SCAN+rVV10 gives Te4As3PSe2 (Cm) (remark: doubtful: the cell and its end members may not have kept one structure) a formation energy referenced to the R-3m phases of Te2As2Se and Te2P2Se of 0.795 meV per atom.

r²SCAN+D3(BJ) predicts that Te4AsP3Se2 (Cm) (remark: doubtful: the cell and its end members may not have kept one structure) has a formation energy referenced to the R-3m phases of Te2As2Se and Te2P2Se of 3.229 meV per atom.